| Crystal | System | Method | Remark | Result |
|---|---|---|---|---|
| bare Ru(0001) | reaction [C4H9S]* + HfCpCl3 → Cl* + [C4H9S]Hf(C5H5)Cl2 (HfCpCl3 = trichloro(cyclopentadienyl)hafnium) at a full inhibitor layer of butanethiol (bound by BuSH → C4H9S* + ½ H2; 5.7 per nm²), less one molecule per cell,, 1.57 nm² cell, gas at 10 Pa | transition-state theory on rev-vdW-DF2//r2SCAN+rVV10 | not checked against measurements; from a constrained structure, not a true saddle; with estimated vibrations | log10 of the rate constant from the adsorbed state in s⁻¹ at 250 °C -2.6 |
| amorphous Si3N4 with 4.3 NH2 and 4.3 NH per nm², carrying the product of Ru(tmm)(CO)3 → Ru(tmm)(CO)2* + CO | reaction Ru(tmm)(CO)2* + H2 → Ru(tmm)(CO)(H2)* + CO, 1.16 nm² supercell, gas pressure 10 Pa | transition-state theory on ωB97M-V//r2SCAN+rVV10 | not checked against measurements; a lower path may exist; its edge-sharing tetrahedra may be unusually reactive; one patch of a glass that a learned potential made; the slab has a lower form; with estimated vibrations | log10 of the rate constant from the adsorbed state in s⁻¹ at 250 °C -7.8 |
| a-SiO2 slab with 4.1 surface OH per nm² | reaction [C2H5O]* + MoF6 → F* + [C2H5O]MoF5 at a full inhibitor layer of ethanol (bound by EtOH + OH* → C2H5O* + H2O; 3.4 per nm²), less one molecule per cell,, 1.45 nm² supercell, gas pressure 10 Pa | transition-state theory on rev-vdW-DF2//r2SCAN+rVV10 | not checked against measurements; one patch of a glass that a learned potential made; the slab has a lower form; with estimated vibrations | log10 of the rate constant from the adsorbed state in s⁻¹ at 400 °C 1.6 |
| a-Al2O3 slab with 7.2 surface OH per nm² | reaction Mo(PhEt)2 → Mo(PhEt)* + PhEt (Mo(PhEt)2 = bis(ethylbenzene)molybdenum), 2.22 nm² supercell, gas pressure 10 Pa | transition-state theory on rev-vdW-DF2//r2SCAN+rVV10 | this method missed its lab check on sticking probabilities; a lower path may exist; one patch of a glass that a learned potential made; other bonds change too; the saddle may be that of another motion; the slab has a lower form; with estimated vibrations | log10 of the rate constant from the adsorbed state in s⁻¹ at 250 °C -9.2 |
| a-HfO2 slab with 6.7 surface OH per nm² | reaction O-H* + HfCp2Me2 → O-Hf(C5H5)Me2* + CpH (HfCp2Me2 = bis(cyclopentadienyl)dimethylhafnium) at a full inhibitor layer of acetylacetone (enol) (bound by Hacac + OH* → C5H7O2* + H2O; 3.3 per nm²), 1.19 nm² supercell, gas pressure 10 Pa | transition-state theory on rev-vdW-DF2//r2SCAN+rVV10 | not checked against measurements; from a constrained structure, not a true saddle; one patch of a glass that a learned potential made; with estimated vibrations | log10 of the rate constant from the adsorbed state in s⁻¹ at 250 °C -29.8 |